crystal; symmetry; system; method; remark; result
NiPS3; C2/m; temperature: 300; Boltzmann equation in r2SCAN+rVV10; without scattering by spins; "mean lattice thermal conductivity in r2SCAN with dispersion forces at 300 K 9.3 W/(m K); lattice thermal conductivity in its worst direction at 300 K by the Boltzmann equation in r2SCAN 2.28 W/(m K); ratio of the best direction's lattice thermal conductivity to the worst's at 300 K by the Boltzmann equation in r2SCAN 5.95"
HfZn2Al(110) slab; P4/mmm; -; PBEsol; -; surface energy 2.0 J/m²
Li2B; Immm; -; r²SCAN; -; "density 0.99 g/cm³; energy above competing phases 83 meV/atom; cohesive energy 3.20 eV/atom; states at Fermi level 0.26 per eV per atom"
NaSrVSiO6; F-43m; -; r²SCAN; -; formation energy -2.7 eV per atom
LuSi3O; P-3m1; -; HSE06; -; calculated band gap 1.3 eV
zinc-blende MgTe; -; temperature: 300; r²SCAN; -; "lattice thermal conductivity in its best direction at 300 K by the Boltzmann equation in r2SCAN 18.10 W/(m K); mean lattice thermal conductivity with one isotope of each element at 300 K by the Boltzmann equation in r2SCAN 19.19 W/(m K); share of the heat-carrying phonons' scattering that is by four-phonon collisions at 300 K by the Boltzmann equation in r2SCAN 18.7 %; free path beyond which half of the heat is carried at 300 K by the Boltzmann equation in r2SCAN 124.6 nm; lattice thermal conductivity along a at 300 K by the Boltzmann equation in r2SCAN 18.10 W/(m K); lattice thermal conductivity along b at 300 K by the Boltzmann equation in r2SCAN 18.10 W/(m K)"
ScTa2C3; Immm; -; r²SCAN; -; bulk modulus 282 GPa
NaPb2LaSnSe5; Cm; -; r²SCAN; -; energy above competing phases 17 meV/atom